DFT results

Mg4Pd6BiSb (C2/m, #12) was studied in GGA-PBEsol, where its formation energy per atom equals -0.60 eV atom⁻¹.
Sc3CuO (Cmcm, #63) was studied in r²SCAN, where its formation energy per atom equals -1.44 eV atom⁻¹.
Ta4WCr (P4/mmm) was studied in SevenNet-l3i5 (machine-learned potential), where its formation energy per atom equals -0.04 eV atom⁻¹.
MgCd2Y3Cu3 (Amm2, #38) was studied in r²SCAN, where its formation energy per atom equals -0.31 eV atom⁻¹.
Within r²SCAN, Mg8Rh2Au (C2/m, #12) is found to have a formation energy per atom of -0.37 eV atom⁻¹.
AgInSn (R3m) was studied in MACE-MPA-0 (machine-learned potential), where its formation energy per atom equals 0.04 eV atom⁻¹.
W2MoS4Te2 (Cm, #8) was studied in PET-OMAD-S+D3(BJ) (machine-learned potential), where its formation energy per atom equals -0.72 eV atom⁻¹.
A sheet of HfZrS3Te (Pm) (1 layer) was studied in rev-vdW-DF2, where its formation energy per atom equals -1.42 eV atom⁻¹.
Within GGA-PBEsol, Ag2HgSiS3Se (Cm, #8) is found to have a formation energy per atom of -0.32 eV atom⁻¹.
ZrW2CrMo2N6 (P312, #149) was studied in DFT-LDA (remark: doubtful: it includes the strain energy of another functional's geometry), where its formation energy per atom equals -1.15 eV atom⁻¹.
Li2CuAs (Cmcm, #63) was studied in HSE (remark: doubtful: it includes the strain energy of another functional's geometry), where its formation energy per atom equals -0.59 eV atom⁻¹.
LaPt4Ni (P6/mmm) was studied in r2SCAN-L, where its formation energy per atom equals -0.75 eV atom⁻¹.
Ca6Pt2Au (P-31m, #162) was studied in GGA-PBEsol, where its formation energy per atom equals -0.58 eV atom⁻¹.
InGa2As2Sb (I-4m2, #119) was studied in GGA-PBEsol, where its formation energy per atom equals -0.18 eV atom⁻¹.
Sn2PtS4Se2 (Cm, #8) was studied in r2SCAN+D3(BJ), where its formation energy per atom equals -0.52 eV atom⁻¹.
IrSnSe (P21/c, #14) was studied in DFT-LDA (remark: doubtful: it includes the strain energy of another functional's geometry), where its formation energy per atom equals -0.32 eV atom⁻¹.